Computed values

Compound; System; Functional; Remark; ¹⁷O quadrupole coupling constant [MHz]; η_EFG
ferroelectric orthorhombic HfO2; (O(i)–O(i)) defect complex, charge +1, spin 1/2, about C1 symmetry, nucleus: O with 1 O at 1.32 Å and 2 Hf at 2.15 to 2.18 Å, part of the defect and with the most spin; HSE06; "this charge is never the stable one; the electron may be partly the host's own; the sign means little, as η is near 1"; 13.0; 0.97